Simulation summary

A neutral As vacancy (site 3 of 3) in In4PAs3 [R3m] (32-atom cell, from the pure elements) was studied in MACE-MPA-0 (machine-learned potential), where its ΔE_f equals 1.84 eV. In experiments on Ga0.75Al0.25As (alloy, F-43m), the band gap is 1.81 eV (film, 300 K, direct, reflectivity). Within r²SCAN, the Ge_Ga defect (site 2 of 2) in Ga3AlAs4 [P-42m] (doped at 1 in 12, biaxially strained by -1.2% in the (001) plane) is found to have a calculated maximum bandgap in the neighbourhood of the Fermi energy of 0.862 eV and a calculated gap between the highest occupied and lowest unoccupied levels of 0.000 eV. Experimentally, Sn (α (gray tin)) has a band gap of 0.0 eV. Sn [P63/mmc] was studied in PBE+D3(BJ), where its calculated electronic band gap equals 0.00 eV. The (110) surface of MnCoNi2B2 [Fmm2] (3.6 Å film) was studied in GGA-PBEsol, where its work function φ equals 4.55 eV.